Computed values

Compound & Space group & Functional & Formation energy from the elements [eV/atom] \\
\hline
Rb2PaTaO6 & Fm-3m & r²SCAN & -3.10 \\